We ran r2SCANh+SOC on CaSe₃ (#7) and found that its calculated smallest direct gap is 1.219 eV.
When Ba₂HfS₄ (#139) is calculated with GGA-PBEsol, the elastic constant C33 is 121.7 GPa, the elastic constant C44 is 22.81 GPa, the Poisson's ratio (Hill average) is 0.282, the longitudinal speed of sound in a polycrystal is 4.540 km/s, the transverse speed of sound in a polycrystal is 2.502 km/s and the elastic Debye temperature is 278.2 K.
We ran SevenNet-0 (machine-learned potential) on Ba₃PbSn₂O₉ (#164) and found that its shear modulus (Hill average) is 71.62 GPa, its Young's modulus (Hill average) is 179.5 GPa, its elastic constant C11 is 215.4 GPa, its elastic constant C12 is 73.05 GPa, its elastic constant C13 is 75.34 GPa and its elastic constant C33 is 211.8 GPa.
When NbPd₂ (#71) (-3% biaxial strain in the (100) plane, other dimensions held) is calculated with r²SCAN (remark: without LO-TO splitting), the top optical phonon is 229 cm-1.
We ran GGA-PBEsol on Ta₂VCN₂ (#40) and found that its volume is 10.7 Å³/atom.
We ran MS2 on MgIrCuAl (#216) and found that its volume is 13.9 Å³/atom.
When B₄PAsSb₂ (#160) is calculated with GW (G0W0 from HSE06), the calculated smallest direct gap is 2.152 eV.
We ran r2SCAN-L on GaAlIn2PAs3 (Pmm2) and found that its volume is 25.0 Å³/atom.